First-principles data

1. ZrPt6Sn in P4/mmm, substitutional Ga on the Sn site (GaSn), 1-in-4 replacement: PBEsol substitution energy -0.28 eV
2. SiTe in Cmc2_1: HSE06+D3 lattice constant a 3.815 Å, lattice constant b 14.96 Å, lattice constant c 4.051 Å, density 4.473 g/cm³, mean distance to the nearest neighbour 2.445 Å, mean spacing of the layers 7.480 Å
3. Hf6Sb2As, (10-10) film, about 13 Å thick (on the ordered crystal's own axes), with Nb for the outermost Hf: r2SCAN work function 4.08 eV
4. Hf5TiCuTe2 in Amm2: r2SCAN density of states within about 0.4 eV of the Fermi level 0.561 states/eV per atom, energy of mixing from Hf6CuTe2 and Ti6CuTe2 in the P-62m structure 21.36 meV/atom
5. YRh2Zn3 in P6/mmm, substitutional Ru on the Rh site (RuRh), 1-in-12 replacement: r2SCAN+SOC density of states within about 0.4 eV of the Fermi level 0.614 states/eV per atom
6. Mn3Ge in P6_3/mmc, (10-11) surface plane, t_film = 12.0 Å: PBEsol (remark: doubtful) surface energy 2.43 J/m²
7. MgPt5Pd2 in I4/mmm: PBEsol density of states within about 0.2 eV of the Fermi level 1.012 states/eV per atom, shear modulus (Hill average) 90.09 GPa, Young's modulus (Hill average) 238.9 GPa, elastic constant C11 310.1 GPa, elastic constant C12 197.6 GPa, elastic constant C13 182.1 GPa
8. K2HgTe2 in C2/m, (0 1 0) surface plane, t_film = 14.1 Å: HSE06 computed band gap 2.45 eV